DFT results

Cs4Dy3BiS8 [#166], gap: own, wavelength: 203, period: 106, width: 32, height: 158 | Meep, on r²SCAN with the gap of VASP's r²SCAN | wire-grid polarizer extinction ratio at 203 nm 50.5 dB | WGP transmittance at 203 nm 27 %